Simulation summary

- amorphous InGaZnO4 (cooled at 270 K/ps), Ga atom (bonded to 4 O; 2.47 Å from the defect) at interstitial H (charge -1; as a hydroxyl; nearest metals Ga at 2.5 Å, Ga at 2.6 Å, Zn at 2.6 Å, In at 2.7 Å and Ga at 2.8 Å): LAK on r2SCAN geometries (remark: such values missed their lab check; a learned potential made the glass; it may ionize in a larger cell; metals trap two of the electrons, and in HSE06 such forms are almost never as stable as charge +1; includes a lasting rearrangement of the glass) ⁷¹Ga quadrupolar coupling constant C_Q -12.8 MHz
- amorphous 1:3:6 indium-gallium-zinc oxide, Ga atom (with a share of the trapped electrons; neighbours O at 1.86, 1.91 and 1.95 Å; nearest metal In at 2.60 Å; 2.54 Å from the defect) at an O vacancy holding one H (charge -1; as H on metal; the missing O was bonded to 2 In, 1 Ga and 1 Zn; nearest metals In at 2.0 Å, Zn at 2.0 Å, Ga at 2.5 Å, In at 2.6 Å and Zn at 3.1 Å): LAK on r2SCAN geometries (remark: such values missed their lab check; a learned potential made the glass; the structure isn't a minimum in HSE06; metals trap two of the electrons, and in HSE06 such forms are almost never as stable as charge +1; includes a lasting rearrangement of the glass; the sign means little, as η is near 1) ⁷¹Ga quadrupolar coupling constant C_Q -22.4 MHz, η (EFG) 0.90
- non-crystalline Ga2O3, Ga atom (bonded to 5 O; 2.44 Å from the defect) at interstitial H (charge +1; as a hydroxyl; nearest metals Ga at 2.4 Å, Ga at 2.5 Å, Ga at 3.0 Å, Ga at 3.3 Å and Ga at 3.4 Å): LAK on r2SCAN geometries (remark: such values missed their lab check; a learned potential made the glass) ⁷¹Ga quadrupolar coupling constant C_Q 11.9 MHz